Calculated properties

Q: What does r2SCAN+rVV10 give for one HF molecule on free-standing nanoporous graphene (a C10 unit of two fused rings removed, 8 edge atoms each passivated by one H)?
A: The ZPE correction to the energy of the transition state for passing through, relative to the free gas is 0.023 eV.